Simulation summary

PBEsol gives ScTiCu$_{4}$In$_{2}$ intermetallic (P4/mmm) a density of states within about 0.4 eV of the Fermi level of 0.352 states/eV per atom.